First-principles data

## triclinic C₁₀H₆S₂ in P1̄, at 1 gigapascals
HSE06+D3 results
electron effective mass: 1.35 m_0

## ε1-Cu3Ge in Pmmn, +2.4% uniaxial strain along [010], other dimensions held
MACE-MPA-0 (machine-learned potential) results
E_strain: 3.765 meV/atom
uniaxial stress σ (positive in tension): 3.703 GPa